First-principles data

Q: What does MS-PBEl give for TiCrP8 (C2)?
A: The magnetization M is 0.12 μ_B/atom.

Q: What does PBEsol give for CoU<sub>2</sub>S<sub>5</sub> (C2/c)?
A: The magnetization M is 0.45 μ_B/atom.

Q: What does WC give for NaVO2 (P2/c)?
A: The magnetization M is 0.00 μ_B/atom.

Q: What does r2SCAN give for Co2PtPd (P4/mmm) (spins ferromagnetic)?
A: The magnetization M is 1.20 μ_B/atom.

Task: estimate the r2SCAN result for Co<sub>2</sub>ZrEr (Fm-3m).
Answer: magnetization M 1.06 μ_B/atom

Q: What does PBEsol give for AuNi (R-3m)?
A: The magnetization M is 0.20 μ_B/atom.

Q: What does vdW-DF2 give for Pt<sub>3</sub>CoFe<sub>2</sub> (Cmmm)?
A: The magnetization M is 1.41 μ_B/atom.

Task: estimate the SCAN result for Al<sub>2</sub>CoIr (P4/mmm) ((001) biaxial strain, ε = +1%).
Answer: magnetization M 0.11 μ_B/atom